Calculated properties

crystal; symmetry; system; method; remark; result
CHf6N6V; I4/mmm, tetragonal; -; SCAN; -; D(E) averaged from about 0.4 eV below to about 0.4 eV above EF 0.364 states/eV per atom
Cu3NbS2Te2; Cmm2, orthorhombic; P_S center, sublattice concentration 1/8; r2SCAN+rVV10; -; "calculated largest eigenvalue gap in the neighborhood of the Fermi level 1.051 eV; calculated gap between the highest occupied and lowest unoccupied levels 0.000 eV"
Sc6Se8Zr; I4/mmm, tetragonal; Zr_i[0] center, calculated in a cell of 30 atoms; HSE06; -; D(E) averaged from about 0.4 eV below to about 0.4 eV above EF 0.379 states/eV per atom
La3Al2Sn2; Immm; (010) surface, 4.6 Å film; HSE06; -; calculated bandgap 0.00 eV
Th3N4; R-3m; P substituting for N (3-fold site), 25% P; HSE06; -; "unit-cell edge length a 3.962 Å; c-axis lattice parameter 29.28 Å; ⟨dNN⟩ (dopant site, 3-fold coordination) 2.918 Å; atomic volume change ΔΩ/Ω0 12.85 %"
YB6; Pm-3m; In substituting for Y, 1 in 8; r²SCAN; -; D(E) averaged from about 0.4 eV below to about 0.4 eV above EF 0.106 states/eV per atom
Ca2O4Zr; Pbam, orthorhombic; -; r²SCAN; doubtful; mh* (harmonic average over directions) 1.746 m_e
HfSe2TaTe2; P2/m, monoclinic; atomically thin sheet, number of layers: 1; HSE06+D3(BJ); -; D(E) averaged from about 0.2 eV below to about 0.2 eV above EF 0.374 states/eV per atom
AlPd4; P2_13, cubic; -; v2-sregTM; -; D(E) averaged from about 0.4 eV below to about 0.4 eV above EF 0.673 states/eV per atom
Al3Ga8; C2/m, monoclinic; V_Al[0] center (next to 1 Al and 11 Ga), supercell size: 44 atoms, chemical potential limit: Ga-rich; PET-OMat-S (machine-learned potential); -; ΔEf 0.17 eV
Ge2NiY; Cmcm, orthorhombic; -; HSE06; doubtful: it includes the strain energy of another functional's geometry; formation energy per atom -0.78 eV atom⁻¹
CrRh3; P6_3/mmc, hexagonal; -; r²SCAN; -; "unit-cell edge length a 5.412 Å; c-axis lattice parameter 4.297 Å; calculated density 10.99 g cm⁻³; mean nearest-neighbor separation 2.652 Å; smallest interatomic separation 2.652 Å"
MnPt9Zr2; P4/mmm, tetragonal; C_i[0] center, vs. pure elements, 24 atoms/cell; SevenNet-0 (machine-learned potential); -; ΔEf 2.37 eV
CdHg2Zn2Se5; Imm2; (100) surface, 8.3 Å film; HISS; -; calculated bandgap 1.99 eV
C3Hf4N2Ta; Cm, monoclinic; N_C[0] center (next to 5 Hf and 1 Ta), vs. pure elements, 30 atoms/cell; HSE06; doubtful: it includes the strain energy of another functional's geometry; ΔEf -1.13 eV
W8Ru; I4/mmm; (110) surface, 13.3 Å film; PBEsol; -; D(E) averaged from about 0.2 eV below to about 0.2 eV above EF 0.918 states/eV per atom
Tl2MnSnCl6; R-3; (11-20) surface, 11.1 Å film; r²SCAN; not the ground state; largest on-site spin moment 4.473 μB
Ca2Pd3Sb; P63/mmc; (10-10) surface, 4.8 Å film; LDA; doubtful: it includes the strain energy of another functional's geometry; surface energy γ 1.33 J m-2
chalcopyrite magnesium germanium diphosphide; -; Zr_Mg center, sublattice concentration 1/10; r²SCAN; -; "unit-cell edge length a 5.769 Å; c-axis lattice parameter 10.68 Å; ⟨dNN⟩ (dopant site, 4-fold coordination) 2.556 Å; atomic volume change ΔΩ/Ω0 0.765 %"
In2N4SiZn; Fmm2, orthorhombic; -; r²SCAN; -; effective mass of electrons 0.18 m_e
Ca5InGa2; Fmmm; neutral In interstitial, 32-atom cell; r2SCAN+SOC; -; D(E) averaged from about 0.4 eV below to about 0.4 eV above EF 0.647 states/eV per atom
LaZnPO; P4/nmm; (101) surface, 7.3 Å film; r²SCAN; -; surface energy γ 0.87 J m-2
BaCuGe3; I4mm, tetragonal; La_Ba center, sublattice concentration 1/5; MACE-MPA-0 (machine-learned potential); -; substitution energy E_sub -0.42 eV
ordered Zr0.25Ti0.75Se2; -; Zr_Ti[0] center in a sheet, calculated in a cell of 36 atoms; LDA; doubtful: the k-points may have missed a band edge, or a crossing of bands; CBM depth below vacuum 5.46 eV